Simulation summary

[HSE] an O vacancy near the interface of GeO2 on Ge(001), 2.5 Å into the amorphous GeO2 from interface 2, at a site bonded to 2 Ge (remark: one site in one model; one charge is only metastable; not converged with the cell's size; this method missed its lab check): ε(+2/+1) − E_VBM, Ge = -0.86 eV, EC − Et (+2/+1, Ge) = 1.53 eV, Fermi level above the amorphous GeO2 VBM at which charge states +2 and +1 have equal formation energy = 2.38 eV, trap level (+2/+1) below EC of a-GeO2 = 2.81 eV, ε(+1/0) − E_VBM, Ge = -0.67 eV, EC − Et (+1/0, Ge) = 1.34 eV
[TASK] Ge dangling bond back-bonded to three Ge atoms near the Al2O3/Ge(001) interface, 0.5 Å into the Ge from interface 2, the lower (001) face of Ge against Al2O3 (remark: one site in one model; one charge is only metastable; the same calculation in HSE06 failed its lab check on Si and SiC): ε(+1/0) − E_VBM, Ge = -0.52 eV